First-principles data

crystal  case  theory  remark  Gibbs free energy of reaction at 25 °C [kJ/mol]
aqueous reaction H3PO4 + H6O5Si3 (SMILES O[Si]1(O)O[SiH2]O[SiH2]O1) → Si(OH)2(OP(O)(OH)2)(OSiH2OSiH2OH)  1 mol dm⁻³ in pure water, undissociated forms, no explicit solvent  LC-ωPBE-D3(BJ)/SMD//B3LYP-D4  checked against only a few measurements  11.2
process H$_{2}$O + GeH(OH)$_{2}$(SiH$_{3}$) → GeH(OH)$_{3}$ + SiH$_{4}$ in the aqueous phase  1 mol dm⁻³ in pure water, undissociated forms, no explicit solvent  LC-ωPBE-D3(BJ)/SMD//B3LYP-D4  checked against only a few measurements  -33.9